Mn-doped Σ13 (510)[001] symmetric tilt grain boundary in bcc Mo, solute on the Mo site 1.3 Å away from the interface plane, boundary area of 0.76 nm² per solute atom by r2SCAN (remark: this method missed its lab check) -> segregation energy from a substitutional site in bulk Mo (negative if bound) -0.41 eV